Within r2SCAN+rVV10, orthorhombic silver indium selenide is found to have a mean Bader charge on silver atoms of 0.33 e, a mean Bader charge on indium atoms of 1.15 e and a mean Bader charge on selenium atoms of -0.74 e.

GaSn (No. 59) was studied in DFT-r2SCAN, where its reflectivity (450 nm) equals 84 %, its reflectivity (550 nm) equals 81 %, its reflectivity (633 nm) equals 83 % and its reflectivity (650 nm) equals 83 %.

Within DFT-r2SCAN, Sr6Lu2Al4O15 (No. 5) is found to have a shortest Al–O distance of 1.73 angstrom, a shortest Lu–O distance of 2.17 angstrom and a shortest Sr–O distance of 2.36 angstrom.

NaCuF5 (C2/c) was studied in DFT-r2SCAN, where its ΔEf equals -1.82 eV/atom.

Fr2USe3 (Cmcm) was studied in r2SCAN+rVV10, where its largest local spin moment inside an integration sphere equals 1.89 Bohr magnetons.

KBi3O4Br2 (No. 38) was studied in DFT-r2SCAN, where its effective mass of holes in the b direction equals 1.1 m_0, its hole mass parallel to the c-axis equals 2.7 m_0 and its hole mass along the a-axis equals 25 m_0.

vanadium aluminum carbide (V2AlC) (No. 160) was studied in DFT-r2SCAN, where its free-carrier plasma frequency equals 4.15 eV, its root mean square (RMS) electron velocity on the Fermi surface equals 3.52 ×10⁵ m/s, its electrical resistivity times electron MFP equals 11.5 ×10⁻¹⁶ Ω m², its lowest plasma frequency ωp equals 2.16 eV, its maximum Drude plasma frequency equals 4.85 eV and its resistivity scaling figure of merit ρλ for the best axis equals 8.64 ×10⁻¹⁶ Ω m².

Within r2SCAN+rVV10, C8H14N2O7 (No. 2) is found to have a me* (16° from [100]) of 14 m_0 and an electron effective mass at 19° from the normal to the ac plane of 28 m_0.